HSE06 predicts that Hf2NbRh6Zn3 (Immm) has a calculated band gap of 0.00 eV.
PBEsol predicts that Ba2O3Sr (Cmcm) has a volume of 18.7 Å³/atom.
PBEsol gives Cl6CsMgSb (P312) a mean electron mass of 1.30 m_e.
HSE06 predicts that BiSbZr2 (R3m) (-2.25% uniaxial strain along [0001], other dimensions held) has a density of states within about 0.2 eV of the Fermi level of 0.179 states/eV per atom, a mean Fermi velocity of 3.290 10⁵ m/s, an energy relative to the unstrained cell of 6.088 meV/atom and a uniaxial stress, positive in tension of -3.475 GPa.
HSE06 gives Cs2K2P2Zn (R-3m) (+0.75% biaxial strain in the (11-20) plane) a calculated band gap of 1.58 eV.
r²SCAN predicts that Ag2AuZn (I-4m2) has a density of 12.02 g/cm³, a mean distance to the nearest neighbour of 2.843 Å, a lattice constant a of 4.091 Å, a lattice constant c of 7.896 Å and a mean distance from the Ag site to its 12 nearest neighbours of 2.859 Å.
optPBE-vdW gives orthorhombic CuO2Sr (-2% biaxial strain in the (010) plane) a volume of 14.4 Å³/atom.
PBEsol predicts that F6InNaRb2 (I4/m) has a bulk modulus of 40 GPa.